Calculated properties

Calculations on Mn$_{2}$As in Pnma with r2SCAN (remark: the magnetic order is undecided) yield a maximum local magnetic moment of 4.02 μB, a net magnetization of 0.24 T, an absolute value of the spin polarization at E$_{F}$ of 44 % and a magnetic energy difference ΔE = E$_{other}$ − E$_{FM}$ (lowest-energy other order) of -141 meV per magnetic atom. In experiments on Mn2As (tetragonal, P4/nmm), the ordered moment is 3.5 μB (for Mn, 290 K, Mn II site).
Calculations on the (110) surface of RbAgZrTeS2 in P21/m with r2SCAN yield a surface energy γ of 0.36 J/m^2.
With HSE06, we obtain for Mo$_{3}$IrBiO$_{12}$ in R-3 a computed minimum vertical gap between the valence and conduction bands of 3.09 eV.
Calculations on SrLaSnSbO7 in Imma with r2SCAN yield a crystal density of 6.34 g/cm³, an E$_{hull}$ (compound itself excluded from the hull) of -13 meV per atom and a cohesive energy of 5.44 eV per atom.
Calculations on the (010) surface of CdBa$_{2}$Li$_{2}$Te$_{2}$SeF$_{2}$ in Imm2 with r2SCAN yield a surface energy γ of 0.48 J/m^2.
With HSE06, we obtain for Y2Cu2O5 in Pna21 a computed energy band gap of 3.60 eV.
Calculations on Be$_{2}$GeSiN$_{4}$ in I-4 with r2SCAN yield a net magnetic moment μ of 0.00 Bohr magnetons per atom.
With derived from HSE06, and from the study of doping limits (r²SCAN+rVV10, against HSE06's band edges), we obtain for ZnMg$_{11}$Se$_{12}$ in P3m1 an energy span from the hole-doping limit to the electron-doping limit of 1.50 eV.
With r2SCAN, we obtain for WNb$_{4}$CN$_{4}$ in Amm2 a crystal density of 9.61 g/cm³, an E$_{hull}$ (compound itself excluded from the hull) of 30 meV per atom, a cohesive energy of 7.12 eV per atom and a N(E$_{F}$) of 0.10 per eV per atom.
Calculations on CuZn9S9I in Pmc21 with r²SCAN+rVV10 yield a heat of formation of -0.87 eV per atom.
Calculations on ZnS in Pa-3 with HSE06 yield a computed energy band gap of 2.37 eV. When ZnS (β (cubic)) is measured, the band gap is 3.6 eV (direct).
Calculations on Ir3AuBi8 in R-3 with r²SCAN+rVV10 yield a crystal density of 13.36 g/cm³, an E$_{hull}$ (compound itself excluded from the hull) of 58 meV per atom, a cohesive energy of 3.91 eV per atom and a N(E$_{F}$) of 0.62 per eV per atom.